Within transition-state theory on r2SCAN+rVV10, the reaction HfCp(NMe2)3 → Hf(C5H5)(NMe2)2* + NMe2* (HfCp(NMe2)3 = (cyclopentadienyl)tris(dimethylamido)hafnium) on clean Cu(111) surface (surface cell area 0.88 nm², p = 10 Pa) (remark: this method missed its lab check on sticking probabilities; crowded by its periodic images) is found to have a log10 of the pre-exponential factor for the reaction from the adsorbed state in s⁻¹ at 250 °C of 12.0 and a common logarithm of the forward reaction rate coefficient (per second, from the adsorbed state) at 250 °C of 6.2.
Ca substituting for Ga in wurtzite GaN (P63mc) (most favourable atomic arrangement for each defect charge) was studied in HSEsol (remark: not checked against measurements), where its algebraically smallest eigenvalue of P_ij, the elastic dipole tensor, in the -1 charge state with E_F at the valence-band edge (positive if the crystal expands) equals 13.6 eV, its intermediate principal value of the elastic dipole tensor (positive = expansive) for charge state -1, Fermi level at the VBM equals 14.4 eV and its highest principal component of the elastic dipole tensor, P_max (charge state -1, Fermi level at the valence band maximum, positive for expansion of the host) equals 14.4 eV.